First-principles data

* diamond cubic elemental silicon, interstitial Ta atom, charge +1, spin 1, about C3v symmetry, nucleus: Si with 4 Si at 2.33 to 2.46 Å and 1 Ta at 2.44 Å, 2.44 Å from the atom with the most spin: PBEsol on HSE06 geometries (remark: the ground state is unsure; sensitive to the k-mesh) N↑ − N↓ in the atom's Voronoi cell 0.041 electrons
* reaction [MoF6(OH)]⁻(aq) ⇌ [MoOF6]²⁻(aq) + H⁺(aq): ωB97M-V/C-PCM//B3LYP-D4 with no outer waters and a literature proton hydration energy (remark: the same calculation in ωB97M-V/SMD missed its lab check) pKa (25 °C) -14.5
* α-cristobalite SiO2(101) surface with 4.9 single silanol groups per nm², ordered monolayer of the silanetriol C11H26O3Si (O-H* + R-Si(OH)3 → O-Si(OH)2R* + H2O, R = undecyl): rev-vdW-DF2 (remark: not checked against measurements; the silanes aren't cross-linked; a small difference, which magnifies errors) reaction energy per additional molecule as coverage goes from 2.45 to 4.90 nm⁻² (negative if favourable) -1.4 eV
* gas-phase dissociative ionization e⁻ + HiPr-fmd → (CH3)2CHNCHNH⁺ (rearranged) + iPr + 2 e⁻, parent molecule: N,N'-diisopropylformamidine: r²SCAN-D4//ωB97X-D3(BJ) thermochemical threshold at 0 K 9.01 eV
* beta-trisilicon tetranitride, interstitial O atom paired with a Ge-on-Si substitution, charge -1, spin 1/2, about C1 symmetry, nucleus: Ge with 4 N at 1.82 to 1.83 Å, part of the defect, 2.71 Å from the atom with the most spin: DFT-HSE06 (remark: this charge is never the stable one; the isotropic part lacks core polarization) germanium-73 hyperfine tensor eigenvalue closest to zero -0.10 MHz, ⁷³Ge principal hyperfine coupling constant of intermediate magnitude 0.22 MHz, largest-magnitude principal value of the ⁷³Ge hyperfine tensor 0.52 MHz
* ZrSi2 (Cmcm), interstitial B: LAK + defect scattering theory (remark: not checked against measurements) direction-averaged residual resistivity per atomic percent in the dilute limit 37.2 μΩ cm per at.%
* adsorbed CH3NCH2 on the silicon-terminated (210) surface of HfSi (indexed with b < c < a): detailed balance with unit sticking on RPBE//rev-vdW-DF2 (remark: the same calculation in rev-vdW-DF2 missed its lab check on binding energies) lg(k_des/s⁻¹) at T = 200 °C 11.8, lg(k_des/s⁻¹) at T = 300 °C 12.8, lg(k_des/s⁻¹) at T = 400 °C 13.5
* (10-15) twinning boundary in the WC-type phase of MoP: r²SCAN + Landauer transport (remark: this method missed its lab check on pure metals' clean boundaries; a lower structure may exist; may not be converged) resistance-area product 1.79 fΩ m², mean reflection coefficient for electrons 56.7 %, Landauer conductance per unit area 0.3173 ×10¹⁵ S/m²